DFT results

DFT (r2SCAN) predicts that a film of V$_{3}$Pt on Si(110) has an interface energy of 0.37 J/m².